a free-standing (001) film of 6 cation layers cut from polar orthorhombic (Pca21) ZrO2, polar axis c, at +3% biaxial strain, bare, faces named by its polarization as cut | r²SCAN+rVV10 (remark: not checked against measurements; the film left that phase as it relaxed, and what it became depends on the search) | mean bond length in cation plane 1 from the P+ surface 2.088 Å | mean bond length in cation plane 2 from the P+ surface 2.143 Å | mean bond length in cation plane 3 from the P+ surface 2.147 Å | mean bond length in cation plane 4 from the P+ surface 2.148 Å | mean bond length in cation plane 5 from the P+ surface 2.144 Å | mean bond length in cation plane 6 from the P+ surface 2.088 Å
freestanding (100)-oriented film of rocksalt GaN (Fm-3m, 4 cation layers thick), bare | r²SCAN+rVV10 (remark: not checked against measurements) | ⟨d$_{bond}$⟩ in cation layer 1 from the surface (both faces averaged) 2.101 Å | ⟨d$_{bond}$⟩ in cation layer 2 from the surface (both faces averaged) 2.110 Å
freestanding HfO$_2$ membrane with (100) faces and 6 cation layers, derived from the polar oIII polymorph (Pca2_1), polar axis c, at -1.5% biaxial strain, bare | r²SCAN+rVV10 (remark: not checked against measurements) | ⟨d$_{bond}$⟩ in cation layer 1 from the surface (both faces averaged) 2.035 Å | ⟨d$_{bond}$⟩ in cation layer 2 from the surface (both faces averaged) 2.100 Å | ⟨d$_{bond}$⟩ in cation layer 3 from the surface (both faces averaged) 2.112 Å
m-Hf$_{0.5}$Zr$_{0.5}$O$_2$ ($\bar{1}$01) slab in vacuum (P21/c, 10 cation layers), Hf and Zr in alternate planes, bare | r²SCAN+rVV10 (remark: not checked against measurements) | ⟨d$_{bond}$⟩ in cation layer 1 from the surface (both faces averaged) 2.064 Å | ⟨d$_{bond}$⟩ in cation layer 2 from the surface (both faces averaged) 2.131 Å | ⟨d$_{bond}$⟩ in cation layer 3 from the surface (both faces averaged) 2.139 Å | ⟨d$_{bond}$⟩ in cation layer 4 from the surface (both faces averaged) 2.135 Å | ⟨d$_{bond}$⟩ in cation layer 5 from the surface (both faces averaged) 2.135 Å
isolated TiO$_2$(110) slab of 4 cation layers cleaved from bulk anatase (I41/amd), bare | r²SCAN+rVV10 (remark: not checked against measurements) | ⟨d$_{bond}$⟩ in cation layer 1 from the surface (both faces averaged) 1.808 Å | ⟨d$_{bond}$⟩ in cation layer 2 from the surface (both faces averaged) 1.943 Å
free-standing wurtzite (P6_3mc) ZnO(10$\bar{1}$0) slab with 8 cation layers, bare | r²SCAN+rVV10 (remark: not checked against measurements) | ⟨d$_{bond}$⟩ in cation layer 1 from the surface (both faces averaged) 1.923 Å | ⟨d$_{bond}$⟩ in cation layer 2 from the surface (both faces averaged) 1.969 Å | ⟨d$_{bond}$⟩ in cation layer 3 from the surface (both faces averaged) 1.969 Å | ⟨d$_{bond}$⟩ in cation layer 4 from the surface (both faces averaged) 1.970 Å